1. anatase TiO2 (112) (bulk I41/amd, free-standing slab, 6 cation layers), double-sided NH3 adsorption, 1 per side per 29 Å² cell: r²SCAN+rVV10 (remark: not checked against measurements) surface stress along the cell's 5.34 Å edge (positive if tensile) -1.86 N/m, surface stress perpendicular to the cell's 5.34 Å edge (positive if tensile) 0.60 N/m, magnitude of the shear surface stress along the cell's 5.34 Å edge 0.40 N/m